First-principles data

formula  symmetry  method  bandwidth of hyperbolic dispersion [eV]  C*ab  CIE 1976 lightness (L*)  color coordinate a*  color coordinate b*  minimum plasma energy over polarizations [eV]
Ti2GeC MAX phase  -  r2SCAN meta-GGA  0.00  2  75  -1  1  4.04
Mg3V2Al18  Fd-3m, cubic  r2SCAN meta-GGA  0.00  3  86  -1  -2  2.49